Calculated properties

UZr2C3 (space group P-3m1) by DFT (r2SCAN) -> formation energy -0.76 eV per atom
CuAlS2 (space group P3m1) by r2SCAN+rVV10 -> formation energy -0.84 eV per atom
VRu3Ir2 (space group P-62m) by DFT (r2SCAN) -> formation energy -0.24 eV per atom
Ag7BiC32N24 (space group Cm) by r2SCAN+D4 -> formation energy 0.53 eV per atom